{"compound": "Zr4Nb4Sn3Ge", "space_group": "Amm2", "method": "PET-OMat-S (machine-learned potential)", "remark": "doubtful: the cell and its end members may not have kept one structure", "ΔE_mix vs. I4/mmm ZrNbSn and I4/mmm ZrNbGe [meV/atom]": 18.97}